Simulation summary

aqueous-phase reaction between Si(OH)(CH$_3$)(OSiH$_3$)$_2$ and H$_3$PO$_4$ giving Si(OH)(OSiH$_3$)$_2$(OP(O)(OH)$_2$) and CH$_4$, 1 M undissociated species in pure water, implicit solvent only by PBE0-D3(BJ)/SMD//B3LYP-D4 (remark: checked against only a few measurements) → Gibbs energy of reaction at 25 °C -87.0 kJ/mol
amorphous Ga-Zn-O with Ga:Zn = 1:5, O atom (bonded to 1 Ga and 2 Zn; 2.98 Å from the defect) (the higher in coupling of 2 such) at interstitial H (charge -1; as H on metal; nearest metals Zn at 1.7 Å, Zn at 1.8 Å, Zn at 2.8 Å, Zn at 3.3 Å and Zn at 3.4 Å) by HSE06 on r2SCAN geometries (remark: such values missed their lab check; a learned potential made the glass; usually not the lowest form at this charge) → quadrupole coupling C_Q of ¹⁷O 5.31 MHz
3C-SiC (space group F-43m) doped with 1.5×10²¹ cm⁻³ Cd occupying 3.12% of the Si sites, periodic neutral impurities, r2SCAN lattice of the undoped host, spin-orbit coupling neglected by r²SCAN (remark: not checked against measurements; the valence band edge is ill-defined) → computed mean energy of the majority-spin impurity band in the gap (above the valence band edge) 0.14 eV, computed bottom of the majority-spin impurity band in the gap (above the valence band edge) 0.03 eV, computed top of the majority-spin impurity band in the gap (above the valence band edge) 0.26 eV, filling of the majority-spin impurity band in the gap 100 %, share on Cd of the majority-spin impurity band in the gap 14 %, share on Cd's neighbors of the majority-spin impurity band in the gap 33 %
amorphous Ga-Zn-O with Ga:Zn = 1:1, O atom (neighbours Ga at 1.87 Å (which has 4 O), Zn at 1.90 Å (3 O), Zn at 1.97 Å (4 O), Zn at 2.15 Å (4 O); 2.75 Å from the defect) at an O vacancy (charge +2; the missing O was bonded to 4 Zn; nearest metals Zn at 2.3 Å, Zn at 2.5 Å, Zn at 2.7 Å, Zn at 2.7 Å and Ga at 3.3 Å) by LAK on r2SCAN geometries (remark: such values missed their lab check; a learned potential made the glass) → quadrupole coupling C_Q of ¹⁷O 1.11 MHz, field-gradient asymmetry η 0.01
Pd interstitial in hydrogenated amorphous silicon nitride (a-SiN:H, 20 at.% H), ε$_F$ = E$_g$/2, referenced to the VBM by r2SCAN+rVV10 on r2SCAN geometries (remark: not checked against measurements; the glass is a bond-switching model; the guest binds to a flaw of the glass in some cells) → most stable charge state 0.00 e
SiHBr$_3$ + SiH$_4$ → SiH$_2$Br$_2$ + SiH$_3$Br (gas-phase ligand exchange) by ωB97X-D3(BJ) → Si-H distance (new bond in the first product) 1.47 Å, Si-H Mayer bond order (new bond in the first product) 0.95, Hirshfeld charge on the Si in the first product 0.30 e, Si-Br distance (new bond in the second product) 2.21 Å, Si-Br Mayer bond order (new bond in the second product) 1.13, Hirshfeld charge on the Si in the second product 0.31 e
gaseous Si(CH2Ph)Cl3, name: (benzyl)trichlorosilane by binary-encounter-Bethe (BEB) theory on G0W0 levels//ωB97X-D3(BJ) (remark: not checked against measurements) → electron energy at the peak of the ionization cross section 70 eV
Si (space group Fd$\bar{3}$m, cubic), Fe_Si at the 90° Shockley partial, Burgers vector 1/6⟨112⟩, line along ⟨110⟩, glide plane (111), core structure: glide set, with the single-period reconstruction, one defect per 15.4 Å of line by HSE06 on r2SCAN geometries (remark: the same calculation in r2SCAN missed its lab check) → binding energy to the dislocation (positive if they attract, Fermi level at mid-gap, charge 0 at the core and -1 in the bulk) 1.30 eV, binding energy to the dislocation (positive if they attract, charge 0) 1.47 eV, binding energy to the dislocation (positive if they attract, charge -1) 1.20 eV
Hhfac adsorbed on Ir(100), Hhfac: hexafluoroacetylacetone (enol) by optB88-vdW//rev-vdW-DF2 (remark: the same calculation in rev-vdW-DF2 missed its lab check) → adsorption energy (negative if bound) -2.43 eV, formation energy (against H2O(g), CH4(g), HF(g) and H2(g)) 7.11 eV
bixbyite Y$_2$O$_3$, Cu-on-Y substitution (CuY), charge +2, spin 1, on the Y site with 6 O at a mean 2.28 Å, about C1 symmetry, nucleus: Y with 6 O at 2.18 to 2.36 Å, 2.27 Å from the atom with the most spin by HSE06 (remark: hardly checked against measurements for such a metal; a lower, rearranged state exists; the isotropic part lacks core polarization) → principal ⁸⁹Y hyperfine value (smallest in size) 3.34 MHz, principal ⁸⁹Y hyperfine value (middle in size) 6.35 MHz, principal ⁸⁹Y hyperfine value (largest in size) 6.81 MHz
F-43m GaSb host with calcium incorporated at 3.12% of the gallium lattice positions (5.5×10²⁰ cm⁻³), neutral dopants repeated periodically, r2SCAN-rVV10 lattice constants of the undoped host, site symmetry 3m, SOC neglected by TASK on r2SCAN geometries (remark: not checked against measurements; another form is close in energy, and other methods may prefer it) → energy of the conduction valley at L relative to the band edge (undoped host) 0.225 eV, change on doping in the energy of the conduction valley at L relative to the band edge -0.065 eV, energy of the conduction valley at 0.81 of the way from Γ to X relative to the band edge (undoped host) 0.684 eV, change on doping in the energy of the conduction valley at 0.81 of the way from Γ to X relative to the band edge -0.159 eV
aluminum interstitial embedded in the layer of an unsupported 2H-WS$_2$ monolayer by HSE06 (remark: the same atoms are lower as another defect; not checked against measurements) → formation energy when neutral (from fcc Al) 5.38 eV
bare ruthenium (0001) substrate, band of the antisymmetric deformation of CH3 bonded to N (mixed with the umbrella of CH3 bonded to N; the higher in wavenumber of 2 such; 2 modes per cell) at the reacting site before the step NMe2* → NMe* + CH3* (earlier: NMe2 is adsorbed alone), A$_{cell}$ = 1.0 nm² by rev-vdW-DF2 (remark: such values missed their lab check in r2SCAN+rVV10) → harmonic wavenumber (intensity-weighted mean) 1443 cm-1
amorphous indium gallium zinc oxide with an atomic ratio of In:Ga:Zn = 2:3:1, Ga atom (bonded to 5 O at 1.88 to 2.10 Å), pristine, quenched model 4 by r2SCAN with semicore states (remark: such values missed their lab check; a learned potential made the glass) → quadrupole coupling C_Q of ⁷¹Ga 22.1 MHz
monoclinic HfO$_2$, W-on-Hf substitution (WHf) by r2SCAN with HSE06 band edges (remark: a charge may not be stable; a further charge may be stable) → lowest stable charge -4 e
α-cristobalite SiO$_2$ (101) with silanol number α$_{OH}$ = 4.9 nm⁻² (single silanols), surface O atom (bonded to Si, and to V of the adsorbate; 0.3 Å below the adsorbate-free surface's top heavy atom) beside the adsorbed product of the step O-VO(OiPr)2* → O-VHO(OiPr)* + Me2C=O (earlier: VO(OiPr)3 binds at O-H and loses OiPr as iPrOH), coverage 0.61 × 10¹⁴ cm⁻² by HSE06 ΔSCF on r2SCAN+rVV10 geometries (remark: its lab check passed, but had no case like this; the product may have lower forms) → core-level O 1s binding energy (from the vacuum level of the adsorbate-free surface, calibrated to one measured line) 537.30 eV, core-level O 1s binding-energy shift (relative to the substrate's own line) -0.65 eV
HfO$_2$ (polar orthorhombic Pca2₁) doped with Na on 6.25% of the cation sublattice and charge-balanced by vacancies on 4.69% of O sites, fully relaxed, single Hf$_{30}$Na$_2$O$_{61}$ SQS by PBEsol (remark: not checked against measurements) → Hill bulk modulus 194 GPa, Hill shear modulus 85 GPa
WN (space group Pm$\bar{3}$m, cubic), migration of the S interstitial, S replacing N at rest, the N atom kicked out, gas reference S$_2$ at 1 bar, dilute, no compounds formed by RPBE + harmonic transition-state theory on rescaled r2SCAN geometries and vibrations (remark: not checked against measurements; the lowest interstitial has a host atom off its site, which may take a high barrier to reach; in the undisturbed crystal it would dissolve less, bind to vacancies more strongly and perhaps move faster; one saddle of the network is mostly a move of host atoms, with an assumed prefactor; a lower path may have been missed) → log10 of the permeability in atoms/(m s) (100 °C) -75.2, log10 of the permeability in atoms/(m s) (400 °C) -34.0, log10 of the permeability in atoms/(m s) (800 °C) -14.8
3C-SiC (space group F-43m), C on Si's site next to interstitial H, 3C polytype, charge 0, C3v symmetry, local vibrational mode: the 5th highest of 5, mostly of atoms other than the defect's H and C, in a phonon gap by r²SCAN (remark: its lab check passed, but had no case like this) → harmonic wavenumber 673 cm-1, harmonic wavenumber (D in place of the defect's H) 660 cm-1, harmonic wavenumber (¹³C in place of ¹²C at the defect's C) 672 cm-1
a parallel bilayer of MoS2 sliding from AbA BcB to AbA CaC stacking, at +1% biaxial strain, sites lettered from the bottom, anions in capitals by optB86b-vdW (remark: not checked against measurements) → peak interlayer shear stress 500 MPa
CoSi$_2$ (space group Fm$\bar{3}$m, cubic), (111) cleavage through a layer of substitutional S on Si sites, C1 fluorite type, S density 2.05 nm⁻² (1/4 planar primitive cells), cell kept neutral, split between atomic planes 1.53 Å apart, Si as the outermost layer on each side by PBEsol on rescaled r2SCAN geometries (remark: not checked against measurements) → change in the rigid work of separation per S atom (from the pure crystal's) -1.71 eV, peak traction (in rigid separation, estimated at r2SCAN's peak opening) 25.8 GPa, relative change in the peak traction (from the pure crystal's, estimated at r2SCAN's peak opening) -11.5 %
amorphous In-Ga-Zn oxide (In:Ga:Zn = 1:1:4), In atom (bonded to 5 O; to 6 O without the defect; 3.49 Å from the defect) at interstitial H (charge -1; as a hydroxyl; nearest metals Zn at 2.4 Å, Ga at 2.6 Å, Zn at 2.6 Å, Ga at 2.7 Å and Zn at 2.8 Å) by LAK on r2SCAN geometries (remark: such values missed their lab check, which had only other elements; a learned potential made the glass; the structure isn't a minimum in HSE06; it may ionize in a larger cell; metals trap two of the electrons, and in HSE06 such forms are almost never as stable as charge +1; includes a lasting rearrangement of the glass) → quadrupole coupling C_Q of ¹¹⁵In 382 MHz
adsorbate-free Mo(110) surface, ordered monolayer of the sulfonic acid C6H6O3S (R-SO3H → RSO3* + ½ H2, R = phenyl), 4.09 × 10¹⁴ molecules/cm², 2 per cell by rev-vdW-DF2 (remark: this kind of calculation missed its lab check) → monolayer thickness (from the uncoated surface's top atom to the molecules', not counting H) 7.2 Å
rutile GeO2 (space group P42/mnm), interstitial Fe by r2SCAN with HSE06 band edges (remark: a lower state may be missing; less sure for a partly filled d or f shell; a charge may not be stable; an unsure finite-size correction; the host's gap may be too narrow) → transition level above valence band (+4/+3) 0.08 eV, transition level below conduction band (+4/+3) 3.67 eV